LAK on r2SCAN geometries predicts that a Ga atom (bonded to 4 O; 2.38 Å from the defect) at interstitial H (charge +1; as a hydroxyl; nearest metals Ga at 2.4 Å, Ga at 2.4 Å, In at 2.8 Å, In at 2.9 Å and Ga at 3.0 Å) in amorphous In-Ga oxide (In:Ga = 1:1) (remark: such values missed their lab check; a learned potential made the glass; includes a lasting rearrangement of the glass) has a ⁷¹Ga quadrupole coupling C_Q (eQV_zz/h) of 22.0 MHz.

DFT (r2SCAN) gives Y/P co-substituted Pca2₁ Hf0.5Zr0.5O2 (Y on 3.12% of cation sites, P on 3.12% of cation sites) (stress-free, one Hf15Zr15YPO64 SQS, monodomain, 1 = long axis, 3 = polarization direction with fluorite as the nonpolar reference) (remark: not checked against measurements) a d33 of -1.3 pm/V, a d31 of -4.6 pm/V, a d32 of -2.4 pm/V, a d15 of -3.3 pm/V, a d24 of 7.8 pm/V and a thin-film piezoelectric coefficient d33,f along c, substrate-clamped of -3.44 pm/V.

rev-vdW-DF2//r2SCAN+rVV10 predicts that (111)-oriented bixbyite-phase Y2O3 with HCl adsorbed on its previously bare surface at an areal density of 3.1 nm⁻² (lateral cell area of 1.94 nm²) (remark: a rebuilt layer, which a real surface needn't reach) has a ΔE_vac vs. the unmodified surface (referenced to the potential deep in the slab) of 0.18 eV.

PBE0-D3(BJ)//ωB97X-D3(BJ) predicts that the gas-phase dissociative electron attachment e⁻ + Cu(acac)(C2Me2) → Cu(acac)⁻ + MeC≡CMe (C2Me2: 2-butyne, acac: acetylacetonato) (remark: not checked against measurements) has a thermochemical threshold at 0 K of 1.28 eV.

DD-PBE0 on HSE06 geometries gives the La_Hf–Zr_Hf center in monoclinic hafnia (space group P21/c) (charge state +1, total spin 1, approximate point group C1) a sum of Hf atomic spin populations of -0.04 electrons, a sum of La atomic spin populations of 0.04 electrons, a sum of O atomic spin populations of 2.03 electrons and a sum of Zr atomic spin populations of -0.03 electrons.

hybrid DFT (HSE06) gives Re_Ti in tetragonal STO (space group I4/mcm) (charge +2, spin 1/2, about C1 symmetry, nucleus: O with 1 Re at 1.85 Å, 1 Ti at 2.16 Å and 2 Sr at 2.71 to 2.75 Å, 1.85 Å from the atom with the most spin) (remark: some of the distortion may be the host's own) a principal component of A(¹⁷O) with the smallest absolute value of -1.54 MHz, an intermediate-magnitude principal value of the ¹⁷O hyperfine tensor of 3.71 MHz, a ¹⁷O HFC principal value Aii (greatest in magnitude) of 3.86 MHz and a core-polarization contribution to the ¹⁷O isotropic hyperfine coupling constant of -3.17 MHz.

RPBE//rev-vdW-DF2 predicts that the reaction CCCC(CF2)O* → CCCC(CF)O* + F* on Al/Cu-terminated θ-CuAl2(101) (remark: not checked against measurements; the surface itself rearranges) has a reaction energy with each species adsorbed separately of -0.99 eV.

hybrid DFT (HSE06) gives the C_O–P_Si center in quartz (silicon dioxide) (space group P3221) (total magnetization (μB): 1 for q = 0, 0 for q = -1) (remark: such barriers missed their lab check, and real ones can be far lower) a classical barrier to electron trapping by the defect in charge state 0, from configuration-coordinate curves of 0.50 eV and an activation barrier for capture of an electron at charge 0, Marcus model of 0.47 eV.